Computed values

An In atom (bonded to 5 O; 3.99 Å from the defect) at interstitial H (charge +1; as a hydroxyl; nearest metals Zn at 2.5 Å, In at 2.5 Å, Ga at 2.6 Å, Zn at 2.7 Å and Zn at 3.0 Å) in amorphous oxide with a metal composition of In:Ga:Zn = 5:1:6 was studied in r²SCAN (remark: not checked against measurements; a learned potential made the glass; includes a lasting rearrangement of the glass; without the cell's charged background, about 0.2 eV higher per unit of positive charge; with the core hole its sign may differ), where its In 1s binding energy shift in the initial-state approximation, relative to the In mean in the pristine film equals 0.12 eV and its In 1s binding energy shift without final-state effects, relative to the same atom in the absence of the defect equals 0.12 eV. Within DD-RSH-CAM, interstitial Pd in β-Si3N4 in P63/m (remark: a lower state may be missing; a further charge may be stable; this method missed its lab check) is found to have a q_max (stable charge states) of 2 e and a minimum stable charge q_min of -2 e. A surface Co atom (bonded to H and 7 Si; 0.5 Å below the adsorbate-free surface's top heavy atom) beside reacted SiH3(NEt2) (split into C4H12NSi (on Co and Si) and H (on Co and Si)) on bare CoSi2(111), ending in a Si-Co-Si trilayer (coverage 0.91 per nm²) was studied in PBEsol ΔSCF on r²SCAN+rVV10 geometries (remark: its lab check passed, but had no case like this; other products may be lower), where its XPS chemical shift of Co 2p3/2 from the substrate component equals -0.08 eV. The reaction Si-O + NH3 → Si-NH2 + H-O of one molecule with one Si-O bond in Si₄₀O₇₀ model of amorphous SiOₓ with x = 1.75 (single 1.63 Å bond picked for low TS energy, attacked Si 4-fold coordinated by O, leaving O 2-fold coordinated by Si, bond angle at that O 140°) was studied in rev-vdW-DF2 on r²SCAN+rVV10 geometries (remark: barely checked against measurements; the glass is a bond-switching model; probably about 0.2 eV too low, to judge by coupled cluster on molecules), where its E(TS) − E(free molecule) − E(empty glass) equals 0.42 eV and its barrier height from the molecule's lowest-energy configuration adjacent to the bond equals 1.05 eV. The etch step (*O)2SiF2 + FNO(g) → (*O)SiF3 + *ONO (FNO breaking the Si-O back bond) on hydroxylated α-quartz SiO₂(0001) (9.7 geminal silanols/nm²) (periodic slab with a lateral area of 1.44 nm²) was studied in r²SCAN+rVV10 (remark: not checked against measurements), where its adsorption energy E_ads before reaction (negative = exothermic) equals -0.47 eV, its reaction energy ΔE_r (product relative to isolated reactants) equals 0.33 eV and its reaction energy from separated reactants to product at the most favorable site found equals 0.26 eV. Within ωB97X-D3(BJ), the gas-phase insertion pathway from BBr₃ + SiCl₂ to BBr₂SiBrCl₂ is found to have a Hirshfeld charge on B in the product of 0.01 e and a Hirshfeld charge on Si in the product of 0.24 e. Within r²SCAN+rVV10 with HSE06 band edges, H on Te's site in 2H-MoTe2 in P63/mmc (remark: this method missed its lab check) is found to have a (+/0) defect level above the top of the valence band of 0.46 eV, a (+/0) defect level below the bottom of the conduction band of 0.73 eV, a (0/-) defect level above the top of the valence band of 0.87 eV and a (0/-) defect level below the bottom of the conduction band of 0.32 eV. the gas-phase dissociative electron attachment e⁻ + IrH(chd) → IrH⁻ + chd (chd: 1,3-cyclohexadiene) was studied in PBE0-D3(BJ)//ωB97X-D3(BJ) (remark: not checked against measurements), where its reaction threshold energy from thermochemistry at 0 K equals 1.91 eV. Interstitial Mn in anatase TiO2 in I41/amd was studied in r²SCAN (remark: a lower state may be missing), where its unpaired-spin count for q = +6 equals 3, its unpaired-spin count for q = +5 equals 2, its unpaired-spin count for q = +4 equals 3, its unpaired-spin count for q = +3 equals 4, its unpaired-spin count for q = +2 equals 3 and its on-site magnetic moment of Mn in the +6 charge state, integrated over the PAW sphere equals 1.98 μ_B. a parallel bilayer of BN in Ab Ab stacking (under a vertical pressure of 1 GPa, sites lettered from the bottom, anions in capitals) was studied in optB86b-vdW (remark: not checked against measurements; sensitive to the choice of valence shells), where its energy (enthalpy) relative to Ab Bc stacking equals 36.75 meV per unit cell and its interlayer gap Δz between the interfacial atomic planes equals 3.447 Å. Within r²SCAN+rVV10, one Cu atom coadsorbed with 0.25 monolayer of N on Rh(111) (remark: this method missed its lab check on metal adatoms; the slab's magnetism may be an artefact; the added element's arrangement is assumed) is found to have an energy change on adsorbing an isolated atom on the surface (negative if bound) of -3.296 eV. The C–F complex (CO–FO) in c-In₂O₃ (charge +1, atom: In with 4 O at 2.16 to 2.26 Å, 1 C at 2.20 Å and 1 F at 2.44 Å, 2.2 Å from the defect) was studied in HSE06 ΔSCF on r²SCAN geometries (remark: such values missed their lab check, which had only other elements), where its In 3d binding energy shift with respect to the corresponding site in the pristine bulk equals 0.05 eV and its In 3d binding energy minus its site-averaged value in the defect-free lattice equals 0.00 eV.